First-principles data

## BiPb₂NbO₆ (space group Amm2)
GGA-PBEsol results
formation energy: -1.71 eV/atom